We ran DFT (r2SCAN) on the (110) surface of Ba2TbSbO6 (Fm-3m) (6.0 Å film) and found that its electron affinity is 2.84 eV.
We ran rMS-RPBEl on Te_{Sb} (site 2 of 3) in Ga3AlAsSb3 (P1) (1 in every 12 substituted) (remark: doubtful: it includes the strain energy of another functional's geometry) and found that its substitution energy is 0.15 eV.
We ran DFT-PBEsol on MgMn2Pd5 (C2/m) (remark: doubtful: it relaxed to a cell whose proportions differ from the given one's by over 8%) and found that its density of states within about 0.4 eV of the Fermi level is 0.474 states/eV per atom and its largest spin moment on one atom is 3.714 μB.
When Zn substituting for Ga in Ag2GaAlO4 (I-4) (1 in 4) is calculated with r2SCAN+rVV10, the substitution energy is 2.77 eV.
We ran hybrid DFT (HSE06) on the (110) surface of La4SbSe2S (Imma) (9.1 Å film) and found that its density of states within about 0.2 eV of the Fermi level is 0.341 states/eV per atom.
When VSnO4 (110) (I4_1md) (d_slab = 6.9 Å) is calculated with DFT (LDA) (remark: doubtful), the work function is 5.75 eV.
When Fe2IrRh6 (C2/m) is calculated with optB88-vdW, the magnetic moment is 0.61 μB per atom.
When InGa3Se4Te2 (Cm) is calculated with WC, the calculated widest gap near the Fermi level is 0.476 eV and the calculated gap between filled and empty levels is 0.476 eV.
We ran EAM (force field) on Pt5Ni (Pm) and found that its shear modulus (Hill average) is 59.39 GPa, its Young's modulus (Hill average) is 164.9 GPa, its Poisson's ratio (Hill average) is 0.388, its longitudinal speed of sound in a polycrystal is 4.044 km/s, its transverse speed of sound in a polycrystal is 1.730 km/s and its elastic Debye temperature is 239.1 K.
We ran DFT-PBEsol on TaGaOCl4 (C2) and found that its calculated band gap is 1.81 eV.
When NiAs-type IrSb is calculated with r2SCAN+SOC (remark: doubtful: it includes the strain energy of another functional's geometry), the formation energy is -0.19 eV per atom.
When Hf2ZrO (C2) is calculated with SG4, the density of states within about 0.4 eV of the Fermi level is 0.595 states/eV per atom and the energy of mixing from Zr3O and Hf3O in the P6322 structure is 1.025 meV/atom.